Computed values

Hg₀.₂₅Cd₀.₇₅Te/CdTe interface, strained to CdTe (001) by HSE06 + SOC -> CBO (CdTe − Hg₀.₂₅Cd₀.₇₅Te) 0.325 eV, VBO (Hg₀.₂₅Cd₀.₇₅Te − CdTe) 0.136 eV, calculated bandgap of Hg₀.₂₅Cd₀.₇₅Te 0.805 eV, calculated bandgap of CdTe 1.266 eV
Si₀.₇₅Ge₀.₂₅ on (110) Si with Al substitution for either Ge or Si at the interface, 2D concentration of 1.19×10¹⁴ atoms per cm² by HSE06 (remark: the alloy is an ordered stand-in) -> energy difference ΔE for Si-site substitution in bulk-like Si, measured from the main interface site 0.16 eV, substitutional impurity energy on the silicon site in the second atomic plane of Si₀.₇₅Ge₀.₂₅, referenced to the principal interface site 0.00 eV, E_rel (Si site, Si₀.₇₅Ge₀.₂₅ interior, main interface site = 0) -0.02 eV
KTaO₃/KTa₀.₇₅Nb₀.₂₅O₃ interface, strained to KTa₀.₇₅Nb₀.₂₅O₃ (001) by a dielectric-dependent hybrid + SOC (remark: this method failed a lab check: barrier for electrons) -> CBO (KTa₀.₇₅Nb₀.₂₅O₃ − KTaO₃) -0.269 eV
InGaAs₂(112) [P4̄m2] [zincblende (110)]/ZnGeAs₂(110) [I4̄2d] heterojunction, coincidence cell 2 by r²SCAN+rVV10 (remark: not checked against measurements) -> VBO (InGaAs₂ − ZnGeAs₂) 0.00 eV, CBO (InGaAs₂ − ZnGeAs₂) -0.36 eV
largely disordered AuZr/ZrO₂ stack, with 7 interfacial O atoms per nm² by r²SCAN (remark: a learned potential made the glass; this method failed its lab check) -> effective work function (EWF) 3.762 eV
β-AlGaO₃/β-Al₀.₇₅Ga₁.₂₅O₃ interface, strained to β-AlGaO₃ (010) by a dielectric-dependent hybrid + SOC -> CBO (β-Al₀.₇₅Ga₁.₂₅O₃ − β-AlGaO₃) -0.339 eV, calculated bandgap of β-AlGaO₃ 6.405 eV, calculated bandgap of β-Al₀.₇₅Ga₁.₂₅O₃ 6.045 eV
Pd₁₃Te₃(111) [Fd3̄m]/Ta(111) [Im3̄m] junction by r²SCAN+rVV10 -> ideal work of separation 5.53 J/m2, shortest interatomic distance across the interface 2.62 Å, work function difference (Pd₁₃Te₃ minus Ta) 0.70 eV
crystalline W₃VN₄/HfO₂ stack, with 2 interfacial O atoms per nm² by r²SCAN (remark: a learned potential made the glass) -> work function Φ of the detached electrode 4.838 eV, work of separation W_sep without relaxation 3.254 J/m2